{"compound": "Sc3Ti3In2", "space_group": "Pm", "method": "r2SCAN", "per-atom electron population of the occupied In(5p) states": 2.9, "occupied In 5p band center relative to the Fermi level [eV]": -1.98}
{"compound": "CrV2Se6", "space_group": "C2/m", "method": "r2SCAN+rVV10", "⟨V_Bader⟩(Cr) [Å^3]": 9.9, "⟨V_Bader⟩(V) [Å^3]": 9.6, "⟨V_Bader⟩(Se) [Å^3]": 26.4}
{"compound": "PrAgPb", "space_group": "P6_3mc", "method": "r2SCAN", "reflectivity for light of wavelength 450 nm [%]": 48, "reflectivity for light of wavelength 550 nm [%]": 54, "reflectivity for light of wavelength 633 nm [%]": 56, "reflectivity for light of wavelength 650 nm [%]": 57}
{"compound": "PbCrSbO6", "space_group": "P-31c", "method": "r2SCAN+U shifted to the HSE06 gap", "calculated E_onset − Eg [eV]": 0.37, "direct absorption edge (α = 10 μm⁻¹) [eV]": 2.74, "589 nm absorption coefficient due to k-conserving transitions [per μm]": 1.8, "theoretical maximum power conversion efficiency of a 0.5 μm thick solar cell from direct absorption [%]": 22.0}